{"formula": "hexagonal SbSe4V", "sg": "P-6m2, no. 187", "case": "-2% biaxial strain in the (0001) plane", "xc": "PBE+D3(BJ)", "lattice strain Δd/d_0 of the (0001) planes [%]": 1.345}
{"formula": "rhombohedral GeSi4Sn2", "sg": "R3m, no. 160", "case": "+0.5% biaxial strain in the (0001) plane", "xc": "DFT-PBE", "lattice strain Δd/d_0 of the (0001) planes [%]": -0.201}
{"formula": "rhombohedral Au4BiIn", "sg": "R3, no. 146", "case": "-1.5% biaxial strain in the (0001) plane", "xc": "DFT-PBEsol", "lattice strain Δd/d_0 of the (0001) planes [%]": 1.843}
{"formula": "GaAlNAs", "sg": "P3m1", "case": "-2% biaxial strain in the (0001) plane", "xc": "DFT-r2SCAN", "lattice strain Δd/d_0 of the (0001) planes [%]": 0.972}
{"formula": "trigonal Hf2S3Se", "sg": "P3m1, no. 156", "case": "-1.5% biaxial strain in the (0001) plane", "xc": "PBE+D3(BJ)", "lattice strain Δd/d_0 of the (0001) planes [%]": 0.564}
{"formula": "La2VMoN4", "sg": "P-6m2", "case": "+1% biaxial strain in the (0001) plane", "xc": "DFT-PBEsol", "lattice strain Δd/d_0 of the (0001) planes [%]": -0.763}
{"formula": "tsumoite (BiTe)", "case": "+0.8% biaxial strain in the (0001) plane", "xc": "PBE+D3(BJ)", "lattice strain Δd/d_0 of the (0001) planes [%]": -0.898}
{"formula": "wurtzite ClCu", "sg": "P6_3mc, no. 186", "case": "-0.5% biaxial strain in the (0001) plane", "xc": "DFT-PBE", "lattice strain Δd/d_0 of the (0001) planes [%]": 0.528}
{"formula": "CuPt-ordered As2GaIn", "case": "+1.2% biaxial strain in the (0001) plane", "xc": "DFT-PBEsol", "lattice strain Δd/d_0 of the (0001) planes [%]": -0.699}
{"formula": "hexagonal MoN", "sg": "P6_3/mmc, no. 194", "case": "-1.6% biaxial strain in the (0001) plane", "xc": "DFT-PBE", "lattice strain Δd/d_0 of the (0001) planes [%]": 0.902}
{"formula": "rhombohedral Co3Fe3Si2", "sg": "R3m, no. 160", "case": "-4.5% biaxial strain in the (0001) plane", "xc": "DFT-PBEsol", "lattice strain Δd/d_0 of the (0001) planes [%]": 3.580}
{"formula": "rhombohedral LaNi3", "sg": "R-3m, no. 166", "case": "+1% biaxial strain in the (0001) plane", "xc": "DFT-PBEsol", "lattice strain Δd/d_0 of the (0001) planes [%]": -0.877}
{"formula": "trigonal Al3AsGa3P5", "sg": "P3m1, no. 156", "case": "+1% biaxial strain in the (0001) plane", "xc": "DFT-PBEsol", "lattice strain Δd/d_0 of the (0001) planes [%]": -0.433}
{"formula": "rhombohedral HgSe2Zn", "sg": "R3m, no. 160", "case": "+2% biaxial strain in the (0001) plane", "xc": "DFT-PBEsol", "lattice strain Δd/d_0 of the (0001) planes [%]": -1.569}
{"formula": "hexagonal N2NbZr", "sg": "P-6m2, no. 187", "case": "+0.5% biaxial strain in the (0001) plane", "xc": "DFT-PBEsol", "lattice strain Δd/d_0 of the (0001) planes [%]": -0.273}
{"formula": "trigonal MoSeTe3W", "sg": "P3m1, no. 156", "case": "+1.2% biaxial strain in the (0001) plane", "xc": "rev-vdW-DF2", "lattice strain Δd/d_0 of the (0001) planes [%]": -0.598}